crystal  space group  system  theory  remark  integrated p spin density inside the atomic PAW sphere [electrons]
α-quartz SiO₂  #154  Si self-interstitial, charge +1, spin 1/2, about C1 symmetry, nucleus: O with 2 Si at 1.60 to 1.64 Å, 2.78 Å from the atom with the most spin  HSE06  the state is in doubt  0.032